## triclinic Dy4Sn3O12 (P-1)
r2SCAN results
remark: 4f moments left out
magnetic moment: 0.0 μB/atom

## W2NiPt3 (P21/m)
r2SCAN results
magnetic moment: 0.0 μB/atom

## orthorhombic Pt2GaSb (Pmmn)
r2SCAN results
magnetic moment: 0.0 μB/atom

## orthorhombic MgGa2SeS3 (Pnma)
HSE06+D3 results
magnetic moment: 0.0 μB/atom

## trigonal Ti4IrSe8 (P-3m1)
r2SCAN results
magnetic moment: 0.0 μB/atom

## tetragonal SiSe2 (P42/nmc)
HSE06+D3 results
magnetic moment: 0.0 μB/atom

## rhombohedral ScHf4N5 (R-3m)
r2SCAN results
magnetic moment: 0.0 μB/atom

## Pd5Cd (C2/m)
r2SCAN results
remark: the magnetic order is undecided
magnetic moment: 0.1 μB/atom

## orthorhombic Ta2NiRu (Cmcm)
r2SCAN results
remark: the magnetic order is undecided
magnetic moment: 0.1 μB/atom

## monoclinic Sr2Zr3O8 (C2/m)
r2SCAN results
magnetic moment: 0.0 μB/atom

## cubic LiSr4Tl12 (Im-3m)
r2SCAN results
magnetic moment: 0.0 μB/atom

## MgGa3OS4Cl (P-3m1)
r2SCAN+rVV10 results
magnetic moment: 0.0 μB/atom

## orthorhombic Ag2SiSe3 (Imm2)
r2SCAN results
magnetic moment: 0.0 μB/atom

## tetragonal Ba2GaIrO2 (P4/nmm)
r2SCAN results
magnetic moment: 0.0 μB/atom

## rhombohedral As2Te3
rev-vdW-DF2 results
magnetic moment: 0.0 μB/atom

## monoclinic ZrSi3S8 (P21/c)
r2SCAN+rVV10 results
magnetic moment: 0.0 μB/atom